DFT results

Calculations on Mn dopant on the Si lattice site at the Shockley partial with 90° between its line and Burgers vector in Si (elemental silicon) in Fd-3m (Burgers vector 1/6⟨112⟩, line along ⟨110⟩, glide plane (111), core structure: glide set, with the double-period reconstruction, one defect per 15.4 Å of line) with HSE06 on r²SCAN geometries (remark: the same calculation in r2SCAN missed its lab check) yield a dislocation binding energy with the Fermi level at the middle of the band gap, positive if attractive, defect charge 0 in the bulk and -1 at the dislocation core of 1.21 eV, a defect–dislocation binding energy for q = 0, positive for attraction of 1.08 eV and a defect–dislocation binding energy for q = -1, positive for attraction of 1.25 eV.

Calculations on Ta dopant on the Si sublattice at the C core of the 30° Shockley partial on the basal plane in SiC (carborundum) in P63mc (4H polytype, Burgers vector 1/3⟨1-100⟩, line along ⟨11-20⟩, glide plane (0001), core structure: glide set, with its core atoms paired along the line, one defect per 12.3 Å of line) with HSE06 on r²SCAN geometries (remark: the same calculation in r2SCAN missed its lab check in Si) yield a defect–dislocation binding energy for q = +1, positive for attraction of 0.80 eV and a defect–dislocation binding energy for q = 0, positive for attraction of 1.60 eV.

With DFT-r2SCAN, we obtain for interstitial F at the core of the 30° Shockley partial dislocation with As core atoms in GaAs (gallium(III) arsenide) in F-43m (Burgers vector 1/6⟨112⟩, line along ⟨110⟩, glide plane (111), core structure: glide set, with its core atoms paired along the line, one defect per 16.0 Å of line) (remark: this method missed its lab check in Si; includes the potential of a charged line, which depends on the cell) a defect–dislocation binding energy for q = -1, positive for attraction of 1.14 eV.

Calculations on Si_In at the perfect screw dislocation in InP (indium(III) phosphide) in F-43m (Burgers vector 1/2⟨110⟩, line along ⟨110⟩, core structure: glide set, reconstructed with a double period, one defect per 16.7 Å of line) with dielectric-dependent r²SCAN hybrid on r²SCAN geometries (remark: the same calculation in r2SCAN missed its lab check in Si) yield a defect–dislocation binding energy for q = +1, positive for attraction of 0.22 eV.